Computed values

tantalum antimonide Ta₃Sb (Pm-3m)
functional: PET-OMat-S (machine-learned potential)
ΔH_f: 0.1 eV/atom

RbMgAsCl₆ (P312)
functional: PET-OMat-S (machine-learned potential)
ΔH_f: -1.6 eV/atom

rubidium cadmium fluoride Rb₂CdF₄ (I4/mmm)
functional: vdW-DF3-opt1
remark: doubtful: it includes the strain energy of another functional's geometry
ΔH_f: -2.6 eV/atom

BaAgGaSn₂ intermetallic (I4mm)
functional: hybrid DFT (HSE06)
ΔH_f: -0.5 eV/atom

lanthanum copper arsenide LaCuAs₂ (R-3m)
functional: DFT (r2SCAN)
ΔH_f: -0.6 eV/atom

rhombohedral BiFeO₃
functional: vdW-DF-cx
remark: doubtful: it includes the strain energy of another functional's geometry
ΔH_f: -1.4 eV/atom

MgCu₂SiSeTe₃ (Cm)
functional: hybrid DFT (HSE06)
ΔH_f: -0.5 eV/atom

titanium tantalum carbide Ti₂Ta₂C₃ (C2/m)
functional: r2SCAN-L
remark: doubtful: it includes the strain energy of another functional's geometry
ΔH_f: -0.9 eV/atom

GaVO4 (Fd-3m)
functional: hybrid DFT (HSE06)
ΔH_f: -2.1 eV/atom

ZrTiSi (I4/mmm)
functional: SCAN
remark: doubtful: it includes the strain energy of another functional's geometry
ΔH_f: -0.8 eV/atom

ordered Ta₀.₅Nb₀.₅Mo (F-43m)
functional: RPA@r2SCAN
ΔH_f: -0.1 eV/atom

BaCu2Si (P63/mmc)
functional: r2SCAN+SOC
ΔH_f: -0.3 eV/atom

YH2S2Cl (P21/m)
functional: DFT (r2SCAN)
ΔH_f: -1.3 eV/atom

Ge2S3Te (Pmn21)
functional: r2SCAN+rVV10
ΔH_f: -0.2 eV/atom

zinc silicide Zn₄Si (I4/m)
functional: MACE-MPA-0 (machine-learned potential)
ΔH_f: 0.2 eV/atom

lanthanum copper antimonide LaCuSb (P6₃/mmc)
functional: hybrid DFT (HSE06)
ΔH_f: -1.0 eV/atom